Calculated properties

- monoclinic PbHfGeO$_{5}$ in No. 15: r²SCAN shifted to the HSE06 gap static index of refraction (electronic only) 2.03, ion-clamped dielectric constant 4.10, optical constant n at 589 nm 2.07, zero-frequency electronic birefringence Δn(0) 0.046, birefringence at 589 nm 0.047, Abbe number 31
- orthorhombic Rb$_{3}$Y$_{2}$(BO$_{3}$)$_{3}$ in No. 33: r2SCAN ΔH$_{f}$ -2.9 eV atom⁻¹